First-principles data

- dissociation of adsorbed CH₃CH₂OH to adsorbed CH₃CHOH and H on Ru(0001) with 2.5 preadsorbed acetylacetonate ligands per nm², 1.59 nm² cell, acac: acetylacetonate: harmonic transition-state theory on rev-vdW-DF2 (remark: this method missed its lab check on clean surfaces' barriers; any barrier to entering the layer is left out) log10 of the probability of reaction per impinging gas molecule at 300 °C, provided the layer does not block it -4.5